Calculated properties

alpha-quartz SiO$_{2}$, iridium dopant on a silicon site (Ir$_\text{Si}$), -1 charge state, S = 1, near-C2 symmetry | r2SCAN on HSE06 geometries | net spin on all the Ir atoms 1.38 electrons | net spin on all the O atoms 0.60 electrons | net spin on all the Si atoms 0.01 electrons